First-principles data

crystal, space group, system, theory, remark, E_surf [J/m2]
Al2 C2 Nb1 Ti3 (11-20) surface, P3m1, 4.6 Å thick film, r2SCAN meta-GGA, doubtful: it includes the strain energy of another functional's geometry, 2.60